Formula; Symmetry; System; Functional; Remark; Result; experiment
orthorhombic GeO8SiSn2; Pmmm; -1% biaxial strain parallel to (001); PBEsol; -; "hole effective mass mh* harmonically averaged over directions 1.709 mₑ; E_strained − E_unstrained 4.235 meV per atom; half-trace of the in-plane stress tensor (compression negative) -6.317 GPa"; -
zinc-blende CdTe; -; -; PBE; -; hole effective mass mh* harmonically averaged over directions 0.145 mₑ; hole mass = 0.66 m_e (zincblende, 77 K)
rhombohedral BGaN2; R3m; -; WC; -; hole effective mass mh* harmonically averaged over directions 0.559 mₑ; -
B6N5As; R32; at 1.5 GPa; LDA; -; hole effective mass mh* harmonically averaged over directions 0.453 mₑ; -
TiSiC2; P3m1; -1.5% biaxial strain in the (0001) plane; LDA; -; hole effective mass mh* harmonically averaged over directions 0.717 mₑ; -
LiAlBiNbO6; Pm; -; WC; doubtful; hole effective mass mh* harmonically averaged over directions 1.570 mₑ; -
tetragonal Al2LaO6Y; P4/mmm; -; optB88-vdW; doubtful; hole effective mass mh* harmonically averaged over directions 0.892 mₑ; -
trigonal Cd5HgS5Se; P3m1; at a pressure of 0.5 GPa; PBE+D3(BJ); -; hole effective mass mh* harmonically averaged over directions 0.263 mₑ; -
SnGeSi4O12; C2; -; revPBE+D3; -; hole effective mass mh* harmonically averaged over directions 3.140 mₑ; -
monoclinic Mg7O8Zn; P2/m; -; r²SCAN; -; hole effective mass mh* harmonically averaged over directions 2.361 mₑ; -
rhombohedral Ag2NbO6Ta; R-3; uniaxial [0001] strain of -1%; optB88-vdW; -; hole effective mass mh* harmonically averaged over directions 1.979 mₑ; -
monoclinic O4Os; C2/c; -; r²SCAN+D3(BJ); doubtful; hole effective mass mh* harmonically averaged over directions 4.279 mₑ; -